r2SCANh run on hexagonal Mg3PtSiS7 (P63) finished: atomic volume = 19.8 Å³ per atom
r2SCAN meta-GGA run on monoclinic La3NiO6 (P2/m) finished: atomic volume = 14.9 Å³ per atom
r2SCAN meta-GGA run on NaMo6Se2S6 (R-3) finished: theoretical density = 5.40 g/cm3, E_coh = 4.65 eV per atom, D(EF) = 0.541 per eV per atom
DFT (PBE) run on hexagonal ordered W0.75Mo0.25C (P-6m2) finished: G-modulus = 268 GPa, elastic modulus = 650 GPa